DFT results

Within r2SCAN meta-GGA, La2InN [Cmcm] is found to have a ΔHf of -1.07 eV per atom.
Ba2Nb15O32 [R-3] was studied in r2SCAN meta-GGA, where its largest atomic magnetic moment equals 0.17 Bohr magnetons, its spontaneous magnetization equals 0.02 T and its abs(P(EF)) equals 64 %.
Within r2SCAN meta-GGA, the (102) surface plane of Ni15Zn4Ge [P4/mmm] is found to have a surface energy of 2.33 J/m2.
In the lab, Ag4HgGe2S7 (Cc) shows a density of 5.321 g/cm³ (monoclinic, calculated from X-ray cell). Within r2SCAN meta-GGA, Ag4HgGe2S7 [Cc] is found to have a mass density of 5.24 g/cm³, a decomposition energy (negative if stable) of 3 meV per atom and a cohesive energy of the solid of 3.18 eV per atom.
The (10-14) surface plane of ScZrC2 [R-3m] was studied in r2SCAN meta-GGA (remark: on (10−14), with the saddle 0.44 eV below the gas), where its DFT-r2SCAN reaction barrier for H2O dissociation starting from the free molecule and clean surface equals 0.00 eV.
The (211) surface plane of A15 Nb3Pt was studied in r2SCAN meta-GGA (remark: on (211), next to Nb), where its DFT-r2SCAN reaction barrier for CH4 dissociation starting from the free molecule and clean surface equals 0.096 eV, its r2SCAN activation energy for dissociation of adsorbed CH4 equals 0.44 eV, its energy of the CH4 dissociation transition state with the r2SCAN functional equals 0.10 eV and its r2SCAN final-state (FS) energy of CH4 split into neighbouring adsorbates equals -0.75 eV.
The (010) surface plane of Mn5Ge [Cmmm] was studied in the study of adsorption in BEEF-vdW (on RPBE's structures), where its BEEF-vdW error estimate for E_ads(H) equals 0.39 eV, its BEEF-vdW ensemble standard deviation of the CH3 adsorption energy equals 0.16 eV and its BEEF-vdW ensemble spread of the difference between the H* and CH3* binding energies equals 0.39 eV.
Within r2SCAN meta-GGA, SrCaHf2O6 [Imm2] is found to have a bulk modulus of 169 GPa.